Computed values

glassy InGaZnO4, Ga atom (neighbours O at 1.82, 1.90, 1.93 and 2.16 Å; H at 1.79 Å; nearest metal Zn at 2.99 Å; 1.79 Å from the defect) at an O vacancy holding one H (charge +1; as H on metal; the missing O was bonded to 1 In, 2 Ga and 1 Zn; nearest metals Ga at 1.9 Å, Zn at 2.1 Å, In at 2.3 Å, Ga at 2.5 Å and Ga at 2.9 Å) by LAK on r2SCAN geometries (remark: such values missed their lab check; a learned potential made the glass) => ⁷¹Ga QCC (C_Q) 20.2 MHz, asymmetry parameter of the nuclear quadrupole interaction 0.72